First-principles data

According to r2SCAN meta-GGA, K2HgSiSe4 (I-42m) (+2.4% uniaxial deformation along [001]) has an ε(0) of 12.2.
According to MACE-MPA-0 (machine-learned potential), ordered Ga0.625In0.375Sb (P3m1) has an average volume per atom of 32.1 Å³ per atom.
At the r2SCAN meta-GGA level, Ca2TeF2 (I4/mmm) (same cell size and shape as Sr2TeF2) shows a mean distance to the closest neighbouring atom of 2.670 Å and an average nearest-neighbor distance at the 4-coordinate Ca site of 2.444 Å.
According to r²SCAN+D3(BJ)-ATM, Zr4Al7B (P-6m2) has an E_form of -0.41 eV/atom.
At the DFT (PBEsol) level, ordered Cd0.2Zn0.8Se0.8Te0.2 (Imm2) (at p = 0.5 GPa) (remark: without LO-TO splitting) shows an ω_max(Γ) of 229 cm⁻¹.
According to PET-OMAD-S (machine-learned potential), the zinc aluminum gallium selenide ZnAlGaSe4 (I-4) has a B0 of 41 GPa.
As measured, V2O5 (Pmmn) has a thermal conductivity of 4.4 W/(m K) (298 K). According to DFT (PBEsol), orthorhombic vanadium pentoxide (Pmmn) has a lowest optical phonon frequency at Γ (imaginary shown as negative) of 63.02 cm⁻¹, a lattice thermal conductivity at 300 K, averaged over x, y and z of 5.258 W/m-K and a mean κ_lat of the monoisotopic crystal at T = 300 K of 5.264 W/m-K.
According to HISS, the Lu-Pt-Al compound Lu2Pt2Al (Immm) (same cell size and shape as Lu2Ni2Al) has a theoretical energy band gap of 0.00 eV.